Calculated properties

clean RuAl(110), Co atom (bonded to 5 C, and to 2 Al and 2 Ru of the surface) of intact adsorbed CoCp2, areal coverage of 1.00 per square nanometer by r2SCAN on r2SCAN+rVV10 geometries (remark: partly dissociated, with a bond stretched by over 18%; may be in another magnetic state; at best metastable, as a reacted form is lower) => Bader charge of Co (ground state) -0.07 e, Bader charge of Co (with the core hole, counting its charge) -0.06 e, adsorbate's gain of Bader electrons with the core hole (which overstates the charge transfer) 0.90
a-SiOC with 9% C and no H, with a single Co interstitial, q = 0, mean over supercells by DFT-r2SCAN (remark: the glass is a bond-switching model) => Bader charge of Co (at the start of migration) 0.73 e, net spin moment (at the start of migration) 2.3 μB, distance from Co to its nearest atom (at the start of migration) 1.97 Å, strain energy of the glass (at the start of migration) 3.36 eV
Co(0001) (clean surface), surface Co atom (bonded to 9 Co, and to N of the adsorbate; 0.2 Å above the adsorbate-free surface's top heavy atom; one of 2 alike) beside intact adsorbed benzotriazole, areal coverage of 1.19 per square nanometer by r2SCAN on r2SCAN+rVV10 geometries => Bader charge of Co (ground state) 0.15 e, Bader charge of Co (with the core hole, counting its charge) 0.03 e, local spin moment of Co (ground state) 1.85 μB, local spin moment of Co (with the core hole) 0.53 μB
bare CoSi2(111), ending in a Si-Co-Si trilayer, surface Co atom (bonded to 6 Si, and to Cl and W of the adsorbate; 0.5 Å below the adsorbate-free surface's top heavy atom) beside reacted WOCl4 (split into Cl2OW (on Co and Si), Cl (on Si) and Cl (on Co and Si)), coverage 0.91 per nm² by r2SCAN on r2SCAN+rVV10 geometries (remark: other products may be lower) => Bader charge of Co (ground state) -0.59 e, Bader charge of Co (with the core hole, counting its charge) -0.39 e
cobalt interstitial in amorphous AlN, defect charge 0, energetically preferred site of each cell, arithmetic mean over cells by DFT-r2SCAN (remark: a learned potential made the glass) => Bader charge of Co -0.30 e, net spin moment 1 μB
HfC (Fm-3m), Co on Hf's site by DFT-r2SCAN => Bader charge of Co 0.80 e, magnetic moment of Co 0 μB, relaxation volume -6.3 Å³, shortest Co-C distance 2.28 Å
cobalt interstitial in amorphous La₂O₃, q = +1, mean over supercells by DFT-r2SCAN (remark: a learned potential made the glass) => Bader charge of Co (at the start of migration) 0.54 e, net spin moment (at the start of migration) 2 μB, distance from Co to its nearest atom (at the start of migration) 1.77 Å, strain energy of the glass (at the start of migration) -0.23 eV
an extra Co atom in amorphous TiSi2O6, charge +1, mean over cells' lowest sites by DFT-r2SCAN (remark: a learned potential made the glass; charge or spin leaves the guest in some cells) => Bader charge of Co 1.17 e, net spin moment 2 μB
cobalt interstitial in amorphous GeS₂, defect charge +2, energetically preferred site of each cell, arithmetic mean over cells by DFT-r2SCAN (remark: a learned potential made the glass; the guest binds to a flaw of the glass in some cells) => Bader charge of Co 0.94 e, net spin moment 3 μB
Ru (P63/mmc), cleavage through a sheet of Co on Ru sites in the (0001) plane, 3.95 Co per nm² or 1 per 4 primitive cells of the plane, neutral cell, cut between atomic planes 2.13 Å apart, with Co on the relaxed surface after cleaving by DFT-r2SCAN => Bader charge of Co 0.20 e, shortest Co-Ru distance 2.544 Å, height of Co above the outermost host atom -0.02 Å, magnetic moment of Co 1.90 μB